Simulation summary

Be$_2$ZnSe$_3$ (010) [No. 9], outermost layer ZnBeSe, subsurface Se
functional: r2SCAN
bulk CBM minus lowest unoccupied surface-state energy: 0.22 eV
isotropic surface stress f (tensile positive): 0.2 N/m

In$_2$Cu$_2$O$_5$ (100) [No. 33], outermost layer a half layer of O, subsurface Cu, In, a half layer of O, O, 2 O, In, Cu, Cu, In, 2 O, O, 2 O, In, Cu, Cu, In, 2 O and O
functional: r2SCAN
bulk CBM minus lowest unoccupied surface-state energy: 0.24 eV
isotropic surface stress f (tensile positive): 0.3 N/m

zinc-blende aluminum arsenide (110), outermost layer AlAs, subsurface AlAs
functional: r2SCAN
bulk CBM minus lowest unoccupied surface-state energy: 0.49 eV
isotropic surface stress f (tensile positive): 0.6 N/m

C$_{22}$H$_{18}$CuLu$_2$N$_2$O$_{18}$ (01$\bar{2}$) [No. 2], outermost layer 2 H, subsurface H (out of HO), a half layer of C, O (out of HO), O and C$_3$H
functional: r2SCAN+rVV10
bulk CBM minus lowest unoccupied surface-state energy: 0.20 eV
isotropic surface stress f (tensile positive): 0.1 N/m

Bi2InCrO6 [P21/c], (010) surface, ending in O over O and BiO
functional: r2SCAN+U
bulk CBM minus lowest unoccupied surface-state energy: 0.12 eV
isotropic surface stress f (tensile positive): 1.8 N/m

GaAl4Sb5 [Imm2], (010) surface, ending in AlSb over AlSb and GaSb
functional: r2SCAN+rVV10
bulk CBM minus lowest unoccupied surface-state energy: 0.41 eV
isotropic surface stress f (tensile positive): 0.6 N/m

Al$_2$SbAs (112) [No. 115], outermost layer Al, subsurface AlSbAs
functional: r2SCAN+rVV10
bulk CBM minus lowest unoccupied surface-state energy: 0.16 eV
isotropic surface stress f (tensile positive): 0.7 N/m

InSbS3 [Pnma], (101) surface, ending in Sb over S and S
functional: r2SCAN+rVV10
bulk CBM minus lowest unoccupied surface-state energy: 0.93 eV
isotropic surface stress f (tensile positive): 0.4 N/m

Be$_3$ZnTe$_4$ (100) [No. 215], outermost layer a half layer of Be, subsurface 2 Te
functional: r2SCAN
bulk CBM minus lowest unoccupied surface-state energy: 0.28 eV
isotropic surface stress f (tensile positive): -0.5 N/m

CaTi2O4-type magnesium chromite (130), outermost layer O, subsurface Mg
functional: r2SCAN+U
bulk CBM minus lowest unoccupied surface-state energy: 0.98 eV
isotropic surface stress f (tensile positive): 2.6 N/m

beta-Al$_2$Ca$_3$N$_4$ (101), outermost layer Al, subsurface N
functional: r2SCAN
bulk CBM minus lowest unoccupied surface-state energy: 1.01 eV
isotropic surface stress f (tensile positive): 1.0 N/m

MnMg$_2$Te$_3$ (010) [No. 9], outermost layer MgMnTe$_2$, subsurface Mg$_2$Te$_2$
functional: r2SCAN+rVV10
bulk CBM minus lowest unoccupied surface-state energy: 0.12 eV
isotropic surface stress f (tensile positive): 0.2 N/m

monoclinic BiBa$_2$SbO$_6$ (001), outermost layer a half layer of Bi, subsurface O
functional: r2SCAN
bulk CBM minus lowest unoccupied surface-state energy: 0.15 eV
isotropic surface stress f (tensile positive): 1.1 N/m

Zn$_2$Ge$_2$AsP$_3$ (100) [No. 5], outermost layer a half layer of P, subsurface ZnGe
functional: r2SCAN
bulk CBM minus lowest unoccupied surface-state energy: 0.55 eV
isotropic surface stress f (tensile positive): 1.0 N/m

chalcocyanite (copper(II) sulfate), (011) surface plane, outermost layer a half layer of CuO$_2$, subsurface O
functional: r2SCAN
bulk CBM minus lowest unoccupied surface-state energy: 0.12 eV
isotropic surface stress f (tensile positive): -0.3 N/m

thenardite (sodium sulphate) [No. 70], (001) surface plane, outermost layer 2 O, subsurface Na$_2$S
functional: r2SCAN
bulk CBM minus lowest unoccupied surface-state energy: 0.15 eV
isotropic surface stress f (tensile positive): 0.7 N/m